Hf7Co2Sn2 (Imm2, orthorhombic) by r2SCAN meta-GGA => mean ε2 over 800–2500 nm (interband only, no Drude term) 30
C10H14O2 (Cc, monoclinic) by r2SCAN+rVV10 shifted to the HSE06 gap => b-axis refractive index at 589 nm 1.57, 589 nm refractive index for polarization 7° off the c-axis 1.66, refractive index at 589 nm nearly normal to the bc plane 1.72